Formula  Symmetry  Functional  Interband ε2 (0.5 eV)  Interband ε2 (0.75 eV)  Interband ε2 (1 eV)  Interband ε2 (1.25 eV)  Interband ε2 (1.5 eV)  Interband ε2 (2 eV)
GaPt4Sb  P4/mmm  r2SCAN  43  21  18  15  17  16
Ba2Pt3CuGe4  P-4m2  r2SCAN  56  47  31  22  17  13